We ran HSE06@PBE on the (110) facet of cubic diamond (carbon) (H-terminated 8.8 Å slab) and found that its theoretical smallest direct gap is 2.828 eV. In experiments on bulk C (diamond, Fd-3m), the smallest direct gap is 7.3 eV (298 K). We ran PBEsol+D3(BJ) on ordered ZnSe0.75S0.25 in P-43m, cubic and found that its volume is 20.8 Å³ per atom.